Computed values

rev-vdW-DF2 predicts that Ca2OS [P-4m2] has a CBM effective mass of 0.54 m_0.